Calculated properties

According to MS1, Ni4S (space group P-42_1c) has a mean density of states in a window of roughly ±0.2 eV centred on E_F of 0.810 states/eV per atom. According to GGA-PBEsol, RhPd3(100) (space group I4/mmm) (5.8 Å thick film) has a mean nearest-neighbour distance of 2.672 Å, an extent of the slab's atomic coordinates along the surface normal of 3.837 Å and a minimum atomic pair distance r_min of 2.646 Å. At the r2SCAN+rVV10 level, Ga substituting for Al (site 4 of 4) in Pt3Ni4Al7 (space group P4/mmm) (14.3% Ga) shows a mean density of states in a window of roughly ±0.4 eV centred on E_F of 0.397 states/eV per atom. At the HSE06 level, Sc2SbSe (space group Pnma) shows a mean density of states in a window of roughly ±0.4 eV centred on E_F of 0.384 states/eV per atom. At the r²SCAN level, RbCuCl3 (space group I4/mmm) shows a unit-cell edge length a of 6.863 Å, a lattice parameter c of 10.27 Å, a mass per unit volume of 3.505 g/cm3, a mean nearest-neighbour distance of 2.478 Å and a minimum atomic pair distance r_min of 2.206 Å. According to mTASK, a Ga substitutional on Au (Ga(Au)) in Ca4AuAg2In (space group R-3m) (site fraction 1/4) has a mean density of states in a window of roughly ±0.4 eV centred on E_F of 0.439 states/eV per atom. At the SevenNet-0 (machine-learned potential) level, Ni3AgAl4 (space group R3m) shows a C44 of 24.73 GPa, a Poisson's ratio ν_H in the Hill approximation of 0.379, a polycrystalline P-wave velocity of 5.069 km/s, a speed of sound (shear waves, polycrystal) of 2.241 km/s and an elastic Debye temperature θ_D of 308.4 K. According to GGA-PBEsol, a neutral P vacancy (site 3 of 5) in In4Ga2P5As (space group Cm) (36-atom cell) has a calculated highest occupied to lowest unoccupied eigenvalue gap of 0.000 eV.